Computed values

[BEEF-vdW] triclinic Ti2HfSnS8 (space group P-1, No. 2): density of states N(E) averaged over approximately EF ± 0.4 eV = 0.160 states/eV per atom
[HSE06] cubic Ta4CoRu7Al4 (space group P-43m, No. 215): density of states N(E) averaged over approximately EF ± 0.4 eV = 0.068 states/eV per atom, spin polarization near the Fermi level = 86.49 %, maximum site-projected spin moment = 1.571 μ_B
[HSE06] cubic CdPd3O4 (space group Pm-3n, No. 223), neutral Cd vacancy, supercell size: 32 atoms: density of states N(E) averaged over approximately EF ± 0.4 eV = 0.205 states/eV per atom
[GAM] Au3Ag7 (space group P-1), In substituting for Au (next to 10 Ag and 2 Au), 1 in 9: density of states N(E) averaged over approximately EF ± 0.4 eV = 0.256 states/eV per atom
[PBEsol] Ta6MnAl6 (space group R-3m), Nb substituting for Ta (14-fold site), 1 in 24 (remark: not the ground state): density of states N(E) averaged over approximately EF ± 0.4 eV = 0.673 states/eV per atom, spin polarization near the Fermi level = -7.79 %, total spin moment ms of the cell = 8.417 μ_B, maximum site-projected spin moment = 1.860 μ_B
[PBEsol] tetragonal YGaAl2 (space group P4/mmm, No. 123), Si replacing Al, substituted fraction x = 1/16: density of states N(E) averaged over approximately EF ± 0.4 eV = 0.345 states/eV per atom
[optB86b-vdW] α′-Ag3In (space group Pm-3m), Ru substituting for Ag, 1 in 24: density of states N(E) averaged over approximately EF ± 0.4 eV = 0.375 states/eV per atom
[PBEsol+D3(BJ)] tetragonal Ba3LaAu4 (space group P4/mmm, No. 123): density of states N(E) averaged over approximately EF ± 0.4 eV = 0.764 states/eV per atom
[r2SCAN] monoclinic BaAu8Cu4 (space group C2/m, No. 12), neutral Au-on-Cu antisite defect, supercell size: 26 atoms (remark: doubtful): density of states N(E) averaged over approximately EF ± 0.4 eV = 0.241 states/eV per atom
[PBEsol] ScPd2Ni (space group P4/mmm): density of states N(E) averaged over approximately EF ± 0.4 eV = 0.913 states/eV per atom, spin polarization near the Fermi level = -18.05 %, Hill-averaged shear modulus GH = 74.31 GPa, E_VRH = 194.0 GPa, elastic tensor component C11 = 234.5 GPa, elastic tensor component C12 = 128.6 GPa
[r2SCAN] tetragonal La2Co2GeSi (space group P4mm, No. 99): density of states N(E) averaged over approximately EF ± 0.4 eV = 0.667 states/eV per atom, spin polarization near the Fermi level = 4.06 %, Hill-averaged shear modulus GH = 31.23 GPa, E_VRH = 78.46 GPa, elastic tensor component C11 = 137.0 GPa, elastic tensor component C12 = 24.14 GPa
[r2SCAN] tetragonal Co2NiCuAl4 (space group P4mm, No. 99), Rh replacing Co (site 2 of 2), substituted fraction x = 1/8: density of states N(E) averaged over approximately EF ± 0.4 eV = 0.318 states/eV per atom, spin polarization near the Fermi level = 22.28 %, total spin moment ms of the cell = 2.405 μ_B, maximum site-projected spin moment = 0.646 μ_B
[r2SCAN] Pt5Ag (space group Pm): density of states N(E) averaged over approximately EF ± 0.4 eV = 1.328 states/eV per atom
[r2SCAN] trigonal LaPdGa (space group P31m, No. 157), Zn replacing Ga, substituted fraction x = 1/9: density of states N(E) averaged over approximately EF ± 0.4 eV = 0.599 states/eV per atom
[HISS] trigonal CoAu2Cu3Sn6 (space group P3m1, No. 156), neutral Sn vacancy (site 3 of 6), supercell size: 36 atoms: density of states N(E) averaged over approximately EF ± 0.4 eV = 0.320 states/eV per atom
[HISS] Mo3Ni (space group Pm-3n), Ta substituting for Mo, 1 in 24: density of states N(E) averaged over approximately EF ± 0.4 eV = 0.764 states/eV per atom